Calculated properties

Task: estimate the PBEsol result for Fe9MnPtPd (Pm).
Answer: mean bond length between the Mn site and its 8 nearest neighbours 2.440 Å

Task: estimate the PBEsol result for Fe4CoMn (Pm).
Answer: mean bond length between the Mn site and its 8 nearest neighbours 2.412 Å